{"compound": "VAl3 (vanadium trialuminide)", "space_group": "I4/mmm, #139", "system": "(112) face, axes: 3.8 × 3.8 × 8.3 Å", "method": "optB88-vdW//rev-vdW-DF2", "remark": "not checked against measurements", "surface energy [J/m2]": 1.58}
{"compound": "Cu (copper)", "space_group": "Fm-3m, #225", "system": "Al on Cu's site at the coherent twin boundary on (111)", "method": "DFT (r2SCAN)", "Bader charge of Al (on the site nearest the fault plane) [e]": 1.74, "distance from Al to its nearest atom (on the site nearest the fault plane) [Å]": 2.541, "Bader charge of Al (far from the fault) [e]": 1.76, "distance from Al to its nearest atom (far from the fault) [Å]": 2.541, "relaxation volume (far from the fault) [Å³]": 2.6}
{"compound": "slab model of the monoclinic ZrO2 (001) surface (P21/c, free-standing, 4 cation layers)", "system": "bare surfaces", "method": "r²SCAN+rVV10", "remark": "the same calculation in HSE06 missed its lab check; the k-mesh can miss a band edge", "ionisation energy (from the bulk band edge, mean of both faces) [eV]": 7.64}
{"compound": "a-Ga2O3", "system": "O atom (bonded to 3 Ga; 3.16 Å from the defect) at interstitial H (charge -1; as H on metal; nearest metals Ga at 1.5 Å, Ga at 2.7 Å, Ga at 2.9 Å, Ga at 3.1 Å and Ga at 3.4 Å)", "method": "DFT (r2SCAN)", "remark": "not checked against measurements; a learned potential made the glass; usually not the lowest form at this charge; without the cell's charged background, about 0.2 eV higher per unit of positive charge; with the core hole its sign may differ", "initial-state O 1s binding-energy shift (relative to its element's mean in the defect-free film) [eV]": 0.22, "initial-state O 1s binding-energy shift (relative to the same atom without the defect) [eV]": 0.00}
{"compound": "MoSi2 (molybdenum disilicide)", "space_group": "I4/mmm, #139", "system": "free-standing 1.81 nm thick (110) film, slab of 8 atomic layers, ordered F adlayer (5.6 atoms/nm²) on the top surface, 300 K, transport along [1-10]", "method": "RPBE on rescaled r²SCAN geometries", "remark": "not checked against measurements", "ballistic conductance per width (Fermi level shifted by -0.2 eV) [G₀/nm]": 8.25, "ballistic conductance per width (Fermi level shifted by -0.1 eV) [G₀/nm]": 6.67, "ballistic conductance per width (Fermi level shifted by +0.1 eV) [G₀/nm]": 6.04, "ballistic conductance per width (Fermi level shifted by +0.2 eV) [G₀/nm]": 6.48}
{"compound": "α-quartz SiO2(0001) with 9.7 geminal silanols per nm²", "system": "F atom (bonded to B; one of 3 alike) of intact adsorbed BF3, coverage 0.70 per nm²", "method": "HSE06 ΔSCF on r²SCAN+rVV10 geometries", "remark": "not checked against measurements", "core-level F 1s binding-energy shift (relative to F bonded to B in gaseous BF3) [eV]": -2.93}
{"compound": "fluorine adatom on a single layer of InSe in vacuum, with no substrate", "method": "r²SCAN+rVV10", "remark": "the same atoms are lower as another defect; not checked against measurements", "formation energy when neutral (from F2 gas) [eV]": -1.41}
{"compound": "gas-phase dissociative electron attachment e⁻ + Mo(NtBu)Me2 → Mo(NtBu)Me + CH3⁻", "method": "PBE0-D3(BJ)//ωB97X-D3(BJ)", "remark": "not checked against measurements", "thermochemical threshold energy at 0 K [eV]": 2.66}
{"compound": "a-HfO2 (6.7 OH/nm²)", "system": "reaction OH* + iPrOH → OiPr* + H2O (iPrOH = isopropanol), A = 1.19 nm², P = 10 Pa", "method": "transition-state theory on ωB97M-V//r²SCAN+rVV10", "remark": "not checked against measurements; one patch of a glass that a learned potential made", "Arrhenius activation energy of desorption of the gaseous product (250 °C) [eV]": 0.91, "log10 of the rate constant of desorption of the gaseous product in s⁻¹ (250 °C)": 7.4}
{"compound": "holes self-trapped as a peroxide in the +2 charge state in amorphous indium zinc oxide (In:Zn atomic ratio 5:1)", "system": "charge +2, as a peroxide ion, with O bonded to Zn at 2.12 Å, In at 2.29 Å, and O bonded to Zn at 2.06 Å, In at 2.17 Å, Zn at 2.49 Å", "method": "DFT (r2SCAN)", "remark": "a learned potential made the glass; the holes would rather be in the valence band", "O-O bond length [Å]": 1.515, "highest harmonic wavenumber of the defect's atoms, with the host held [cm-1]": 790, "mean Bader charge of that O [e]": -0.72}
{"compound": "a-InGaZnO4", "system": "Ga atom (bonded to 4 O; 2.92 Å from the defect) at an O vacancy (charge +2; the missing O was bonded to 2 In and 1 Ga; nearest metals In at 2.3 Å, Ga at 2.9 Å, In at 3.0 Å, Ga at 3.7 Å and Ga at 3.8 Å)", "method": "DFT (r2SCAN)", "remark": "such values missed their lab check; a learned potential made the glass", "quadrupole coupling C_Q of ⁷¹Ga [MHz]": 19.1, "field-gradient asymmetry η": 0.57}
{"compound": "interstitial H near the a-HfO2/a-Al2O3 interface", "system": "0.3 Å from interface 2 in a-Al2O3, bonded to 1 O for q = +1 and to 2 Hf for q = -1, E_F at the VBM of a-HfO2, relative to H2 molecules", "method": "hybrid DFT (HSE06)", "remark": "one site in one model; not checked against measurements", "formation energy (charge 0) [eV]": 2.42}